Calculated properties

| Crystal | Symmetry | Theory | ωLO,max [cm-1] |
|---|---|---|---|
| SrCa2As2 | P-3m1 | r2SCAN and r2SCAN+rVV10 | 255 |
| K1 O3 Pd1 Pr1 | C2/m, No. 12 | DFT (r2SCAN) | 711 |
| dihydroxyaluminum sodium carbonate | Imma, No. 74 | DFT (r2SCAN) | 3470 |
| As4 Be1 Cd1 Sn2 | I-4, No. 82 | r2SCAN and r2SCAN+rVV10 | 488 |
| Ba3 Nb1 O6 | P1, No. 1 | r2SCAN and HSE06 | 746 |
| Mn3B7O13F | R3c | r2SCAN+U and HSE06 | 1420 |
| Ag1 Cu1 La2 O2 Te2 | P-4m2, No. 115 | DFT (r2SCAN) | 504 |
| Ge1 Na2 O6 Te1 | P-31c, No. 163 | DFT (r2SCAN) | 728 |